Simulation summary

## LaAgTeS (R-3m)
r2SCAN+SOC results
S (undoped, τ ∝ 1/DOS, 900 K): 394 μV/K

## HgCd<sub>2</sub>S<sub>3</sub> (Cmc2<sub>1</sub>)
r2SCAN+SOC results
remark: The undoped crystal's own electrons and holes change the coefficient by 10 μV/K or more up to 10¹⁸ per cm³ at 900 K, and the second set's often at heavier doping and lower temperature too. Those values hang on the gap, and on giving electrons and holes the same relaxation time. r2SCAN usually makes a gap too narrow. HSE06 gives these bands a gap of 1.60 eV
S (undoped, τ ∝ 1/DOS, 600 K): -835 μV/K
S (undoped, τ ∝ 1/DOS, 900 K): -545 μV/K